First-principles data

We ran GGA-PBEsol on monoclinic RbZn2I5 [C2, No. 5] and found that its hole mass (harmonic mean over directions) is 0.932 m_e. We ran LDA on monoclinic C14H8O2 [P2_1/c, No. 14] and found that its hole mass (harmonic mean over directions) is 4.119 m_e. We ran r²SCAN on monoclinic Cs4ZnCdSb2H2 [Pm, No. 6] (uniaxial [001] strain of +1%) (remark: doubtful) and found that its hole mass (harmonic mean over directions) is 0.403 m_e. When BaSr2Lu2O6 [I4/mmm] is calculated with GGA-PBEsol, the hole mass (harmonic mean over directions) is 1.617 m_e.